## boron nitride [F-43m], carbon–magnesium defect pair (C_N–Mg_B), charge -1, spin 1/2, about C3v symmetry, nucleus: B with 4 N at 1.56 to 1.57 Å, 2.71 Å from the atom with the most spin, mean of 3 alike
DD-PBE0 on HSE06 geometries results
isotropic ¹¹B hyperfine coupling a: -0.06 MHz
axial ¹¹B hyperfine coupling b (A∥ = a + 2b): 1.11 MHz
quadrupole coupling eQVzz/h of ¹¹B: 0.07 MHz
net spin on the atom (in its Voronoi cell): -0.001 electrons